Calculated properties

We ran PET-MAD-S 1.6 (machine-learned potential) on TaNb2Cd2 (space group I4/mmm) and found that its energy of mixing from Ta3Cd2 and Nb3Cd2 in the I4/mmm structure is -7.038 meV/atom.